Computed values

r²SCAN run on Mg2Al2O5 in P-1 finished: atomic volume = 9.4 Å^3/atom